Crystal & Space group & Case & experiment & Functional & Remark & Result \\
\hline
InGa5Te6 & - & freestanding sheet & - & DFT (r2SCAN) & - & conduction-band effective mass 0.36 m_e \\
tungsten trioxide (WO3) & #63 & +2.4% equibiaxial strain in (010), other strain components zero & unstrained WO3 (P21/c): electron mass = 0.9 m_e (298 K, approximate value) & vdW-DF-cx & - & conduction-band effective mass 0.35 m_e \\
LaYCuS4 & #107 & at 20 GPa & - & DFT-PBEsol & - & volume 17 A^3/atom \\
CuNbO3 & #161 & - & - & LDA+U & doubtful & hole effective mass (harmonic mean over directions) 4.797 m_e \\
Pb2HfTiO6 & #160 & - & - & DFT-PBEsol & - & volume 13 A^3/atom \\
scandium aluminate (ScAlO3) & #127 & - & ScAlO3 (perovskite, Pnma): shear modulus = 140 GPa (isotropic aggregate), longitudinal speed of sound = 10.08 km/s (isotropic aggregate), transverse speed of sound = 5.72 km/s (isotropic aggregate value) & MACE-MPA-0 (machine-learned potential) & - & polycrystalline shear modulus in the Voigt-Reuss-Hill approximation 117.7 GPa; Young's modulus E in the Hill approximation 296.3 GPa; E − E(R-3c) 128.9 meV atom⁻¹; νH 0.258; polycrystalline longitudinal sound velocity 9.321 km s⁻¹; transverse acoustic velocity vT in polycrystalline form 5.321 km s⁻¹ \\
cubic aluminum phosphide & - & - & - & DFT (r2SCAN) & - & hole effective mass (harmonic mean over directions) 0.364 m_e \\
Pb6MgSe7 & #166 & - & - & GFN1-xTB (tight binding) & - & bulk elastic modulus 87 GPa \\